DFT results

bare Ru(0001), tris(acetylacetonato)ruthenium adsorbed on a full inhibitor layer of aniline (bound by aniline → C6H6N* + ½ H2; 1.9 per nm²), less one molecule per cell,, 1.57 nm² cell / transition-state theory on r2SCAN+rVV10 (remark: not checked against measurements; with estimated vibrations) / Arrhenius E_des for intact molecular desorption at 250 °C: 3.34 eV / log10 of the attempt frequency for molecular desorption in s⁻¹ at 250 °C: 24.1 / common logarithm of k_des in s⁻¹ for the molecularly adsorbed species leaving intact at 150 °C: -15.7 / common logarithm of k_des in s⁻¹ for the molecularly adsorbed species leaving intact at 250 °C: -8.1 / common logarithm of k_des in s⁻¹ for the molecularly adsorbed species leaving intact at 350 °C: -2.9
clean Cu(111) surface, reaction MoO2(acac)2 → MoO(acac)2* + O* (MoO2(acac)2 = bis(acetylacetonato)dioxomolybdenum), 1.48 nm² supercell / rev-vdW-DF2//r2SCAN+rVV10 (remark: r2SCAN+rVV10 missed its lab check on barriers; the path was followed in a higher electronic state) / surface reaction barrier starting from the adsorbed state: 1.51 eV / apparent barrier (transition state vs. separated reactants): 0.14 eV